Simulation summary

Q: What does r²SCAN+rVV10 give for CoPdNiSi6 [Imm2] (remark: doubtful: it includes the strain energy of another functional's geometry)?
A: The energy of formation is -0.34 eV/atom.

Q: What does r2SCAN meta-GGA give for AlTi [P4/nmm]?
A: The density is 3.806 g/cm³, the mean distance to the nearest neighbour is 2.829 Å, the lattice constant a is 2.829 Å, the lattice constant c is 8.158 Å and the mean distance from the Ti site to its 14 nearest neighbours is 3.026 Å.
Experiment gives AlTi (P4/mmm) a density of 3.9 g/cm³.

Task: estimate the PBE+SOC result for GaBNP [Pm].
Answer: calculated band gap 0.00 eV

Q: What does vdW-DF2 give for MoSeTe [R3m] (+2.25% shear strain between [1-100] and [11-20])?
A: The energy relative to the unstrained cell is 1.752 meV/atom and the shear stress is 0.893 GPa.

Task: estimate the HSE06@PBE result for SnZnS2 [Cm].
Answer: calculated band gap 1.86 eV

Q: What does rigid-ion Morse (force field) give for cubic perovskite TiSrO3 (+3% biaxial strain in the (001) plane, other dimensions held)?
A: The energy relative to the unstrained cell is 23.23 meV/atom and the mean in-plane stress, positive in tension is 9.464 GPa.

Q: What does PET-OMat-S (machine-learned potential) give for CoLiCsF4 [P4/mmm] (remark: not the ground state)?
A: The elastic constant C44 is 0.77 GPa and the Poisson's ratio (Hill average) is 0.382.

Task: estimate the DFT (PBE) result for GaPt3 [Pm-3m] (on the lattice of Fe3Ga).
Answer: density of states within about 0.2 eV of the Fermi level 0.403 states/eV per atom and mean Fermi velocity 4.914 10⁵ m/s

Task: estimate the vdW-DF2 result for SnMgO3 [Pca2_1].
Answer: mean electron mass 0.26 m_e

Task: estimate the DFT-LDA result for VMo4Si10 [I4/mmm] (at 5 GPa).
Answer: calculated band gap 0.00 eV

Q: What does DFT (PBE) give for RuNaBa2O6 [Fm-3m]?
A: The lowest optical phonon at the zone centre (negative if imaginary) is -71.32 cm⁻¹.

Q: What does revPBE give for Ni3CoSi8 [C2/m] (+1.5% biaxial strain in the (010) plane)?
A: The density of states within about 0.4 eV of the Fermi level is 0.227 states/eV per atom.